First-principles data

SiO$_2$ glass of ordinary density modelled by the bond-switching method, one N2 molecule, TS geometry at one supercell's bottleneck, ringed by 10 Si and 10 O atoms and centred 2.62 Å from the nearest atom of the empty host, with a closest N–O contact of 2.61 Å
functional: r²SCAN+rVV10
remark: the glass is a bond-switching model
q$_{Bader}$(molecule): -0.02 e
bond distance within the molecule: 1.112 angstrom
maximum host-atom displacement: 0.16 angstrom
strain energy of the glass network: 0.11 eV